First-principles data

Q: What does r²SCAN+rVV10 give for Pb3SeS2 in C2/c?
A: The avg. Bader charge (Pb) is 1.02 e, the avg. Bader charge (Se) is -0.95 e and the avg. Bader charge (S) is -1.05 e.

Task: estimate the r2SCAN result for Nb2V4Fe3N3 in C2/c.
Answer: V/N 11.5 A^3/atom